We ran harmonic transition-state theory on rev-vdW-DF2 on the reaction HCOOH* → HCOO* + H* on Rh(111) precovered with 6.0 Cl per nm² (1.01 nm² cell) (remark: this method missed its lab check on clean surfaces' barriers; any barrier to entering the layer is left out) and found that its log10(reaction probability per collision from the gas) at 300 °C, site blocking by the layer ignored is -1.5.
We ran harmonic transition-state theory on r²SCAN+rVV10//rev-vdW-DF2 on the reaction Al(CH3)2Cl* → Al(CH3)2* + Cl* on Al-terminated θ-CuAl2(001) precovered with 2.2 acac per nm² (1.83 nm² cell, acac: acetylacetonate) (remark: the same calculation in rev-vdW-DF2 missed its lab check on clean surfaces' barriers; the layer has a lower arrangement that the search missed; the saddle has no imaginary mode on a rigid slab; the surface itself rearranges; any barrier to entering the layer is left out; may be too fast, as any rise to the separated fragments isn't counted) and found that its log10(reaction probability per collision from the gas) at 300 °C, site blocking by the layer ignored is -0.4.
We ran harmonic transition-state theory on rev-vdW-DF2 on *H2O → *OH + *H on Mo(110) predosed with bromine to 6.2 atoms nm⁻² (1.12 nm² of surface per periodic cell) (remark: this method missed its lab check on clean surfaces' barriers; any barrier to entering the layer is left out) and found that its log10(reaction probability per collision from the gas) at 300 °C, site blocking by the layer ignored is -1.3.
When the reaction Ru(EtCp)(dmpd)* → Ru(dmpd)* + (EtCp)* on Ru(0001) precovered with 0.6 dmpd per nm² (1.59 nm² cell, dmpd: 2,4-dimethylpentadienyl) is calculated with harmonic transition-state theory on r²SCAN+rVV10//rev-vdW-DF2 (remark: the same calculation in rev-vdW-DF2 missed its lab check on clean surfaces' barriers; any barrier to entering the layer is left out; DFT didn't follow the whole path; the saddle is mainly another motion than the bond's breaking; may be too fast, as any rise to the separated fragments isn't counted), the log10(reaction probability per collision from the gas) at 300 °C, site blocking by the layer ignored is -1.5.
We ran harmonic transition-state theory on optB88-vdW//rev-vdW-DF2 on the reaction Ir(EtCp)(cod)* → Ir(cyclo[CCH2CH2CHCHCH2CH2CH])(EtCp)* + H* on Ir(111) precovered with 5.6 NH per nm² (1.61 nm² cell, cod: 1,5-cyclooctadiene) (remark: the same calculation in rev-vdW-DF2 missed its lab check on clean surfaces' barriers; the layer has a lower arrangement that the search missed; the layer rearranges into a higher form than its reference, and a lower one may exist; the search may have missed a lower arrangement of the layer; any barrier to entering the layer is left out; may be too fast, as any rise to the separated fragments isn't counted) and found that its log10(reaction probability per collision from the gas) at 300 °C, site blocking by the layer ignored is -4.8.
When SiI3OC(CH3)(CHC(CH3)(O))(ads) → SiI2OC(CH3)(CHC(CH3)(O))(ads) + I(ads) on CoSi(100) (Co/Si-terminated) is calculated with harmonic transition-state theory on rev-vdW-DF2 (remark: this method missed its lab check on barriers), the log10 of the reactive sticking coefficient at 300 °C is 0.0.
When the reaction H2* → 2 H* on Si-terminated tetragonal MoSi2(112) precovered with 14.5 O per nm² (1.24 nm² cell) is calculated with harmonic transition-state theory on optB88-vdW//rev-vdW-DF2 (remark: the same calculation in rev-vdW-DF2 missed its lab check on clean surfaces' barriers; the layer has a lower arrangement that the search missed; the surface itself rearranges; may include a further rebuilding of the surface), the log10(reaction probability per collision from the gas) at 300 °C, site blocking by the layer ignored is -9.9.
We ran harmonic transition-state theory on r²SCAN+rVV10//rev-vdW-DF2 on the fragmentation of surface-bound Al(C2H5)3 into Al(C2H5)2 and C2H5 adsorbates on Al-terminated RuAl(100) after preadsorption of 15.8 × 10¹⁴ O atoms/cm² (1.07 nm² of surface per periodic cell) (remark: the same calculation in rev-vdW-DF2 missed its lab check on clean surfaces' barriers; the surface itself rearranges; may include a further rebuilding of the surface; may be too fast, as any rise to the separated fragments isn't counted) and found that its log10(reaction probability per collision from the gas) at 300 °C, site blocking by the layer ignored is 0.0.